First-principles data

Compound, Symmetry, System, Theory, Calculated energy band gap [eV]
Fr2H6Pd, "Fm-3m, #225", at 3 GPa, HSE, 4.18
Al2In3PSb4, "R3m, #160", +2% biaxial strain in the (0001) plane, PBE0, 0.79